First-principles data

When orthorhombic WNbSiGe (Pmm2, no. 25) is calculated with DFT (PBEsol), the formation energy is -0.17 eV per atom. When LaAuSb (P3m1) is calculated with DFT (PBEsol), the density of states within about 0.2 eV of the Fermi level is 0.581 states/eV per atom, the mean Fermi velocity is 4.079 10⁵ m/s, the shear modulus (Hill average) is 42.11 GPa, the Young's modulus (Hill average) is 107.0 GPa, the elastic constant C11 is 167.1 GPa and the elastic constant C12 is 68.30 GPa.